{"formula": "a-InGaZnO4", "case": "In atom (neighbours O at 2.07, 2.07, 2.10, 2.12 and 2.48 Å; nearest metal In at 2.98 Å; 2.34 Å from the defect) at interstitial H (charge +1; as a hydroxyl; nearest metals In at 2.3 Å, Ga at 2.4 Å, In at 2.5 Å, Ga at 2.6 Å and Ga at 2.9 Å)", "xc": "r2SCAN ΔSCF", "remark": "not checked against measurements; a learned potential made the glass; without the cell's charged background, about 0.2 eV higher per unit of positive charge", "core-level In 3d binding-energy shift (relative to its element's mean in the defect-free film) [eV]": 0.27}